Simulation summary

transition-state theory on optB88-vdW//r2SCAN+rVV10 gives the reaction RuCp2 → C10H9Ru* + H* (by C-H scission, with the H going to the surface's N; RuCp2 = bis(cyclopentadienyl)ruthenium) on bare TiN(100) (1.16 nm² cell, gas at 10 Pa) (remark: r2SCAN+rVV10 missed its lab check on sticking probabilities; with estimated vibrations) a log10(k/s⁻¹) from the adsorbed state at 250 °C of 3.7.
transition-state theory on optB88-vdW//r2SCAN+rVV10 gives the reaction Hf(NMe2)4 → Hf(NMe2)3* + NMe2* (Hf(NMe2)4 = tetrakis(dimethylamido)hafnium) at a full inhibitor layer of (dimethylamino)trimethylsilane (bound by SiMe3(NMe2) + H* → SiC3H9* + C2H7N; 2.7 per nm²) on amorphous MoO₃ with 4.1 OH/nm² (model of the native oxide on Mo) (A = 1.46 nm², P = 10 Pa) (remark: not checked against measurements; a surface atom is drawn up, over an unknown barrier; from a constrained structure, not a true saddle; one patch of a glass that a learned potential made; with estimated vibrations) a log10(k/s⁻¹) from the adsorbed state at 250 °C of 1.7.
transition-state theory on optB88-vdW//r2SCAN+rVV10 predicts that the reaction Hf(NMe2)4 → Hf(NMe2)3* + NMe2* (Hf(NMe2)4 = tetrakis(dimethylamido)hafnium) at a full inhibitor layer of methanethiol (bound by MeSH → CH3S* + ½ H2; 6.1 per nm²), less one molecule per cell, on bare copper(111) (A = 1.48 nm², P = 10 Pa) (remark: not checked against measurements; the inhibitors move aside, over an unknown barrier; with estimated vibrations) has a log10(k/s⁻¹) from the adsorbed state at 250 °C of 6.0.
transition-state theory on HSE06-D3(BJ)//r2SCAN+rVV10 predicts that the reaction [C2H2N3]* + Hf(NMe2)4 → NMe2* + [C2H2N3]Hf(NMe2)3 (Hf(NMe2)4 = tetrakis(dimethylamido)hafnium) at a full inhibitor layer of 1,2,4-triazole (bound by triazole + NH2* → C2H2N3* + NH3; 3.4 per nm²), less one molecule per cell, on amorphous Si₃N₄ surface with 4.3 NH₂ nm⁻² and 4.3 NH nm⁻² (A = 1.16 nm², P = 10 Pa) (remark: not checked against measurements; its edge-sharing tetrahedra may be unusually reactive; one patch of a glass that a learned potential made; the slab has a lower form; with estimated vibrations) has a log10(k/s⁻¹) from the adsorbed state at 250 °C of -5.9.
transition-state theory on rev-vdW-DF2//r2SCAN+rVV10 gives the reaction Mo(MeCp)(CO)2(NO) → C8H6MoNO3* + H* (by C-H scission; Mo(MeCp)(CO)2(NO) = dicarbonyl(methylcyclopentadienyl)(nitrosyl)molybdenum) on native copper oxide modeled as Cu₂O(100) with 5.6 bridging OH nm⁻² (A = 1.43 nm², P = 10 Pa) (remark: this method missed its lab check on sticking probabilities; a lower path may exist; with estimated vibrations) a log10(k/s⁻¹) from the adsorbed state at 250 °C of -3.2.
transition-state theory on ωB97M-V//r2SCAN+rVV10 gives the reaction O-H* + Hf(MeCp)2Me2 → O-Hf(MeCp)Me2* + MeCpH (Hf(MeCp)2Me2 = dimethylbis(methylcyclopentadienyl)hafnium) at a full inhibitor layer of aniline (bound by aniline + OH* → C6H6N* + H2O; 4.2 per nm²) on non-crystalline HfO₂ with 6.7 surface OH groups per square nanometer (A = 1.19 nm², P = 10 Pa) (remark: not checked against measurements; crowded by its periodic images; from a constrained structure, not a true saddle; one patch of a glass that a learned potential made; with estimated vibrations) a log10(k/s⁻¹) from the adsorbed state at 250 °C of -52.6.
transition-state theory on optB88-vdW//r2SCAN+rVV10 gives the reaction O-[C3H9Si]* + MoCl5 → O-MoCl4* + [C3H9Si]Cl at a full inhibitor layer of (dimethylamino)trimethylsilane (bound by SiMe3(NMe2) + H* → SiC3H9* + C2H7N; 3.0 per nm²), less one molecule per cell, on hydroxylated monoclinic ZrO2(-111), with 4.5 bridging OH per nm² (1.33 nm² cell, gas at 10 Pa) (remark: not checked against measurements; an unconfirmed saddle; other bonds change too; with estimated vibrations) a log10(k/s⁻¹) from the adsorbed state at 400 °C of 3.7.
transition-state theory on rev-vdW-DF2//r2SCAN+rVV10 predicts that the reaction Hf(NMe2)4 → Hf(NMe2)3* + NMe2* (Hf(NMe2)4 = tetrakis(dimethylamido)hafnium) at a full inhibitor layer of acetylacetone (enol) (bound by Hacac → C5H7O2* + ½ H2; 2.7 per nm²) on bare W(110) (1.48 nm² cell, gas at 10 Pa) (remark: not checked against measurements; an unconfirmed saddle; the inhibitors move aside, over an unknown barrier; with estimated vibrations) has a log10(k/s⁻¹) from the adsorbed state at 250 °C of -11.3.